Computed values

tetragonal Ir₂HfMg in No. 123 by r²SCAN => mass per unit volume 15.15 g cm⁻³, cohesive energy E_c 6.45 eV/atom, DOS(E_F) 0.212 per eV per atom